First-principles data

We ran rev-vdW-DF2 on TaReTe4 (Amm2) and found that its V/N is 26.1 Å³ per atom.
When Mn3Zn11 (Immm) is calculated with DFT (PBEsol), the a is 2.656 Å, the lattice parameter b is 11.64 Å, the unit-cell parameter c is 12.62 Å, the mass density is 7.521 g cm⁻³, the average distance from each atom to its closest neighbor is 2.520 Å and the minimum distance from Zn to its nearest neighbors is 2.430 Å.